crystal & symmetry & system & theory & remark & result \\
\hline
TmMn2O5 & Pbam & - & HSE06 & 4f levels left out & calculated band gap 3.01 eV \\
GaAlN2 & P3m1 & - & r2SCAN & - & mean atomic volume 10.9 Å3/atom \\
Ag2InGaS4 & I-4 & - & r2SCAN & - & lattice thermal conductivity κ_a at 300 K from r2SCAN BTE calculations 0.86 W/m-K; b-axis lattice thermal conductivity at 300 K from the Boltzmann transport equation with r2SCAN 0.86 W/m-K; c-axis phonon thermal conductivity κ_ph at T = 300 K (Boltzmann transport equation, r²SCAN meta-GGA) 0.76 W/m-K; phonon MFP at 50% of cumulative κ_L at 300 K from the Boltzmann transport equation with r2SCAN 16.1 nm; average lattice thermal conductivity κ_L at 300 K without isotope scattering (Boltzmann transport equation, r2SCAN) 0.83 W/m-K; four-phonon contribution to the total scattering rate of heat-carrying phonons at 300 K (BTE, r2SCAN) 33.6 % \\
Ra3BiO & Pm-3m & - & r2SCAN+rVV10 & - & net magnetization 0.00 Bohr magnetons per atom \\
Sc5Pd4Si6 & Immm & - & r2SCAN & - & modulus of rigidity 75 GPa; E-modulus 189 GPa \\
Mn5Al & C2/m & wavelength: 633, thickness: 10 & r2SCAN, for the best-conducting or the mean polarisation & above a zero of ε1 at 1.47 eV that is too damped to count & lowest plasmon energy for the most conductive or the average polarisation 15.11 eV \\
Ba2MnSe3 & Pnma & - & r2SCAN+rVV10 & - & net magnetization 0.00 Bohr magnetons per atom \\
Ag2Cu2TiS4 & I-42m & carriers: both & PBEsol, with HSE06's band energies & - & mobility of electrons along the most favourable axis, calculated with full matrix elements 59 cm²/Vs; basal-plane electron mobility (tetragonal, trigonal or hexagonal crystal) 57 cm²/Vs; electron mobility along [001] (tetragonal) or [0001] (trigonal or hexagonal) 59 cm²/Vs; electron weighted mobility μ_w (mobility × DOS mass^(3/2)) 18 cm²/Vs; electron momentum relaxation time 16 fs; absolute value of the Seebeck coefficient S at n = 10¹⁸ cm⁻³ (n-type, same model) 400 μV K⁻¹ \\